compound; symmetry; system; theory; density of states within about 0.4 eV of the Fermi level [states/eV per atom]
Ba7Sb3N2; #139; under an applied pressure of 4.5 GPa; PBEsol; 0.439